First-principles data

With DFT (LDA), we obtain for rhombohedral As1 I1 Mg2(11-20) surface (space group R3m, rhombohedral) (slab thickness = 6.6 Å) (remark: doubtful: the cell's symmetry or starting geometry may have kept it from a lower structure) an ionization energy of 5.1 eV.